## H_i in a-In-W-O (In:W = 5:1), charge state -1, H bonded to In (1.69 Å), closest O 2.50 Å away from H
DFT-r2SCAN results
remark: a learned potential made the glass; this method's wavenumbers just missed their lab check
largest harmonic wavenumber of the hydrogen vibrations: 1854 cm⁻¹
q_Bader(H): -0.27 e

## SiH2Cl2 adsorbed on bare diamond(100), with symmetric dimers (2×1), coverage 0.99 per nm², reacted: split into SiHCl2 (on C) and H (on C), 1 Si-H bond opened
ωB97M-V//r2SCAN+rVV10 results
remark: the same calculation in r2SCAN+rVV10 missed its lab check; other products may be lower
reactive adsorption energy from the gas (negative if exothermic): -4.30 eV

## Co-substituted Σ5 (210)[001] STGB (Ni site) of CsCl-type NiAl, 5.45 solute atoms/nm²
DFT-PBEsol results
remark: the solute's site lies off the boundary plane; the functionals differ on the solute's moment
moment on the Co solute atom: 0.11 μB

## [Sn(C3H3O4)(H2O)3]+ in water, distorted seesaw, singlet, ligand bound by 1 carboxyl O, protonated at carboxyl O; ligand, in any protonation state: malonate
B3LYP-D4/C-PCM with no outer waters results
distance from the most positive H to its bonded O atom: 0.977 Å
ZPE: 366.0 kJ/mol
Sn coordination number: 4

## niobium phosphide (NbP) in I41md, unsupported (100) film with a thickness of 0.67 nm, made, 4 atomic planes, ordered array of 2.6 Cl adatoms per nm² on the upper surface
DFT-r2SCAN results
adsorption height of Cl relative to the highest film atom: 1.52 Å
minimum distance between adsorbed Cl and its nearest Nb neighbor: 2.57 Å

## magnesia (MgO), substitutional germanium on the magnesium site (Ge_Mg), charge +1, spin 1/2, about Oh symmetry, nucleus: Mg with 6 O at 2.07 to 2.13 Å, 3.01 Å from the atom with the most spin, mean of 12 alike
DD-PBE0 on HSE06 geometries results
remark: this charge is never the stable one; the isotropic part lacks core polarization
isotropic hyperfine constant a(²⁵Mg): 0.47 MHz
²⁵Mg axial hyperfine parameter b (A∥ = a + 2b): -0.08 MHz

## wurtzite ZnO in P63mc, interstitial N, charge +1, 2 unpaired electrons, no free-carrier scattering, averaged over directions
PBEsol (partly with r2SCAN force constants) + T-matrix and Boltzmann transport results
remark: the same calculation in r2SCAN missed its lab check on dopants that give free carriers; the defect's scattering is probably a little low; leaves out scattering by the defect's spin or reorientation; from a small supercell, whose images affect the defect strongly
critical defect density n_c for a 10% loss of lattice thermal conductivity (LTC) at 300 K: 3e+19 per cm³
critical defect density n_c for a 50% loss of lattice thermal conductivity (LTC) at 300 K: 4.9e+20 per cm³

## gas-phase exchange reaction Sb(N(CH3)2)3 + SiH2Cl2 → Sb(N(CH3)2)2Cl + SiH2ClN(CH3)2
transition-state theory with Eckart tunneling on ωB97M-V//ωB97X-D3(BJ) results
remark: not checked against measurements; part of the path wasn't followed, so the barrier may be higher; a lower saddle may exist; overstated, as the saddle lies below the reactants
base-10 logarithm of the limiting high-pressure rate constant k_∞ in cm³ molecule⁻¹ s⁻¹ at 100 °C: -18.2
base-10 logarithm of the limiting high-pressure rate constant k_∞ in cm³ molecule⁻¹ s⁻¹ at 200 °C: -17.8
base-10 logarithm of the limiting high-pressure rate constant k_∞ in cm³ molecule⁻¹ s⁻¹ at 300 °C: -17.5
base-10 logarithm of the limiting high-pressure rate constant k_∞ in cm³ molecule⁻¹ s⁻¹ at 400 °C: -17.3

## interstitial Au impurity in hydrogenated silicon nitride dielectric (amorphous SiN:H, [H] = 20 at.%), total charge +3, E_F halfway between the band edges, sample mean over cells with the metal at each cell's lowest-energy site
r2SCAN+rVV10 on r2SCAN geometries results
remark: not checked against measurements; the glass is a bond-switching model; the guest binds to a flaw of the glass in some cells
solution energy relative to bulk Au: 5.85 eV
dissolution energy with respect to a free Au atom: 2.03 eV

## AlN(0001) slab with three F adatoms per four first-layer Al atoms, O atom (bonded to H and C, and to Al of the surface; donating an H bond to F) of intact adsorbed acetylacetone (enol), adsorbed at an areal density of 1.00/nm²
HSE06 ΔSCF on r2SCAN+rVV10 geometries results
remark: its lab check passed, but had no case like this; the slab has an unscreened polarization field; the slab's own field lowers the top's lines by roughly 0.55 eV against the substrate's; a bond of the surface opens
binding energy E_b of the oxygen 1s level with respect to the vacuum level of the surface without adsorbates (calibrated to one measured line): 540.54 eV

## hydroxylated (0001) surface of α-Al2O3 at a bridging OH coverage of 15.3 nm⁻², band of the O-H stretch of hydrogen-bonded OH bonded to two Al (the lower in wavenumber of 2 such; 3 modes per cell) at the reacting site before the step O-SiMe3* + ZnEt2 → O-ZnEt* + SiMe3Et (earlier: SiMe3(NMe2) binds at O-H and loses NMe2 as HNMe2), simulation cell of 1.4 nm²
rev-vdW-DF2 results
remark: not checked against measurements
surface-normal component of the infrared intensity per cell: 4.8 km/mol

## amorphous ternary oxide containing indium and gallium in a mole ratio of 1 to 2, Ga atom (with a share of the trapped electrons; neighbours O at 1.85, 1.92 and 2.00 Å; nearest metal Ga at 2.46 Å; 3.93 Å from the defect) at interstitial H (charge -1; as a hydroxyl; nearest metals In at 2.5 Å, In at 2.5 Å, Ga at 2.5 Å, Ga at 2.6 Å and In at 2.6 Å)
LAK ΔSCF on r2SCAN geometries results
remark: not checked against measurements; a learned potential made the glass; metals trap two of the electrons, and in HSE06 such forms are almost never as stable as charge +1; without the cell's charged background, about 0.2 eV higher per unit of positive charge
Ga 2p core-level shift (CLS) from the mean Ga binding energy in the pristine film: -0.60 eV

## quartz-type germania, pair made of substitutional hafnium on the germanium site and substitutional fluorine on the oxygen site (Hf_Ge–F_O), charge 0, spin 1/2, about C1 symmetry, nucleus: O with 2 Ge at 1.74 to 1.75 Å, 1.75 Å from the atom with the most spin
r2SCAN on HSE06 geometries results
remark: this charge is never the stable one; in a test radical the isotropic part was over 25% off the all-electron value
¹⁷O A_iso: -37.3 MHz
¹⁷O dipolar hyperfine coupling T (A∥ = a_iso + 2T): -14.7 MHz

## O vacancy near the interface of an amorphous HfO2 layer on a MoS2 monolayer, a-HfO2 side, 3.0 Å from interface 2, site with 4 Hf nearest neighbors
HSE06+D3(BJ) results
remark: one site in one model; one charge is only metastable; a nearby site is lower; a lower state of another sort isn't counted; a lower structure may be missing; this method missed its lab check
defect level (+2/+1) above the valence band edge of monolayer MoS2: 2.68 eV
(+2/+1) charge transition level relative to the monolayer MoS2 CBM, measured downward: -0.56 eV
thermodynamic charge-state transition energy (+2/+1) measured from the valence band top of amorphous HfO2: 3.57 eV
E_c − E(+2/+1), amorphous HfO2: 1.98 eV

## isolated Ti adatom on Pd(111)
DFT-PBEsol results
remark: the same calculation in r2SCAN+rVV10 missed its lab check on barriers
E_a for hopping along the fast-diffusion direction: 0.179 eV

## gaseous Mg(O2CH), name: (formato)magnesium
binary-encounter-Bethe (BEB) theory on G0W0 levels//ωB97X-D3(BJ) results
remark: this method missed its lab check
maximum total electron ionization cross section σ_max: 7.89 Å²

## the aqueous conversion of [AsO2(C3H2O4)(OH)]²⁻ (tetrahedral, singlet, ligand bound by 1 carboxyl O) to [As(C3H2O4)(OH)5]²⁻ (octahedral, singlet, ligand bound by 1 carboxyl O), balanced by liquid water; ligand, in any protonation state: malonate
ωB97M-V/SMD//B3LYP-D4 with no outer waters results
remark: not checked against measurements
standard-state Gibbs free energy change (25 °C): 14.3 kJ/mol

## amorphous ternary oxide containing indium and gallium in a mole ratio of 2 to 1, In atom (bonded to 5 O; to 6 O without the defect; 2.58 Å from the defect) at an O vacancy holding one H (charge -1; as H on metal; the missing O was bonded to 4 In; nearest metals In at 2.0 Å, In at 2.2 Å, In at 2.4 Å, In at 2.6 Å and Ga at 3.4 Å)
HSE06 on r2SCAN geometries results
remark: such values missed their lab check, which had only other elements; a learned potential made the glass; it may ionize in a larger cell; metals trap two of the electrons, and in HSE06 such forms are almost never as stable as charge +1; includes a lasting rearrangement of the glass
C_Q (e²qQ/h) of ¹¹⁵In: 350 MHz

## H-covered GaP(001)-2×2, neutral Bi atom on P's site, one H on each dimer, 1.18 nm² cell
rev-vdW-DF2//r2SCAN+rVV10 results
remark: r2SCAN+rVV10 missed its lab check
segregation energy from the ninth atomic layer to the top atomic layer (a threefold site next to one anion) (negative if favourable): -1.56 eV
subsurface segregation energy from the ninth to the third atomic plane (negative if favourable): -0.68 eV
subsurface segregation energy from the ninth to the fifth atomic plane (negative if favourable): -0.06 eV
segregation energy E(atomic layer 7) − E(atomic layer 9): -0.13 eV

## ordered Sc0.125Al0.875N in Cm, substitutional indium on the aluminum site (In_Al), chemically ordered alloy, 2a site, 4 N neighbors, mean bond length 1.91 Å
DFT-HSE06 results
remark: a charge may not be stable; the host's gap may be too narrow
E_CBM - E(0/-): 0.18 eV
E_CBM - E(-/2-): 0.15 eV

## amorphous ternary oxide containing gallium and zinc in a mole ratio of 1 to 2, Ga atom (bonded to 4 O at 1.81 to 1.88 Å) (the higher in coupling of 2 such), non-defective cell, melt-quench realization 3
HSE06 on r2SCAN geometries results
remark: such values missed their lab check; a learned potential made the glass
NQCC C_Q for Ga-71: 12.5 MHz

## gallium(III) nitride (GaN), pair made of a nitrogen interstitial and substitutional manganese on the gallium site (N_i–Mn_Ga), charge -1, spin 2, about Cs symmetry, nucleus: Mn with 5 N at 1.92 to 2.12 Å, part of the defect and with the most spin
PBEsol on HSE06 geometries results
remark: not checked against measurements
⁵⁵Mn quadrupole coupling constant C_Q: 30.6 MHz

## NH2 adsorbed on α-quartz SiO2(0001) with 9.7 F per nm², coverage 0.70 per nm², intact
r2SCAN+rVV10 results
deformation energy of the substrate: 1.03 eV
adsorbate deformation energy: 0.05 eV
interaction term of the adsorption energy, with adsorbate and surface in their deformed geometries: -1.54 eV
nonlocal vdW term of the adsorption energy: -0.12 eV
zero-point vibrational energy difference upon adsorption: 0.15 eV
harmonic wavenumber of the highest-frequency adsorbate mode: 3547 cm⁻¹

## bulk GaN (P63mc) in which titanium occupies 2.78% of the gallium positions (impurity density 1.2×10²¹ cm⁻³), periodic array of neutral dopants, undoped r2SCAN lattice, site symmetry m, no SOC
DFT-r2SCAN results
remark: the same calculation in HSE06 missed its lab check; another form is close in energy, and other methods may prefer it; dopant states pin the Fermi level, so the carrier count is an estimate
rigid-band optical mass m*_opt along c of the undoped crystal at matched electron density: 0.260 m0
Drude effective mass transverse to the c axis of the dopant-free host with the same number of electrons in rigid bands: 0.291 m0